Simulation summary

The (11-20) surface of hexagonal FeTe (P63/mmc) (8.0 Å film) was studied in PBEsol, where its net spin moment equals 0.76 μB per atom.
Within LAK, the (010) surface of orthorhombic MgSiN2 (Pna21) (13.0 Å film) is found to have a valence band maximum below the vacuum level of 5.73 eV.
Within vdW-DF-C09, a slab cut parallel to the (100) plane of MgSiO<sub>3</sub> (slab thickness of about 12 Å, indexed in the ordered cell, O atoms nearest the surface replaced with S) is found to have a valence band maximum below the vacuum level of 5.91 eV.
A (010)-oriented surface of β-Ag<sub>2</sub>Te (P2<sub>1</sub>/c) (6.6 Å thick) was studied in LDA, where its valence band maximum below the vacuum level equals 5.02 eV.
Zr<sub>2</sub>RuPtNi<sub>2</sub>Si<sub>4</sub> (C222) was studied in PBE, where its average DOS within approximately ±0.4 eV of the Fermi level equals 0.531 states/eV per atom, its G<sub>VRH</sub> equals 84.09 GPa, its E<sub>Hill</sub> equals 218.2 GPa, its highest Gamma-point phonon wavenumber of the calculated cell equals 514.6 1/cm and its excess enthalpy over a mechanical mixture of I-4m2 ZrRuNiSi<sub>2</sub> and I-4m2 ZrPtNiSi<sub>2</sub> equals -8.468 meV per atom.
Neutral scandium on the lithium site in LiCoSc<sub>2</sub> (Fm-3m) (32-atom host supercell, chemical potentials taken from the elemental phases) was studied in r²SCAN+rVV10, where its formation enthalpy equals 0.71 eV.
A (11-20)-oriented surface of HfTaC<sub>2</sub> (R-3m) (9.6 Å thick) was studied in r2SCAN, where its work function equals 3.67 eV.
Within PBE, a (001)-oriented surface of PdNi (Pmmn) (5.4 Å thick) is found to have an average DOS within approximately ±0.2 eV of the Fermi level of 1.813 states/eV per atom, a spin polarisation in the vicinity of the Fermi level of -83.69 % and a largest atomic spin magnetic moment of 0.896 μB.